Simulation summary

formula; symmetry; system; functional; remark; hole effective mass (harmonic mean over directions) [m_0]
C2H8N2; P2_1/c; pressurized to 4 GPa; rVV10; doubtful; 1.017
AgLa2LiO2S2; P-4m2; -; vdW-DF-C09; -; 0.624
Ni2CdBr6; P-31m; -; rVV10; doubtful; 0.943
YVO4 (yttrium orthovanadate); I4_1/amd; (100) in-plane biaxial strain of +1%; SCAN; -; 4.236